First-principles data

crystal	symmetry	method	remark	ΔH_mix relative to SnBi2PbO6 (R3) and SnLa2PbO6 (R3) [meV/atom]
Bi3LaO12Pb2Sn2	R3	MACE-MPA-0+D3(BJ) (machine-learned potential)	doubtful: the cell and its end members may not have kept one structure	-1.724